Calculated properties

crystal & space group & theory & remark & net spin moment [μB/atom] \\
\hline
Zn4Se3S & P-43m & r2SCAN+rVV10 & - & 0.0 \\
cubic Mg₂Ge & - & hybrid DFT (HSE06) & - & 0.0 \\
LaSmZr₂O₇ & Imma & DFT (r2SCAN) & 4f moments left out & 0.0 \\
Be₁₂SiB₆ & P3m1 & DFT (r2SCAN) & - & 0.0 \\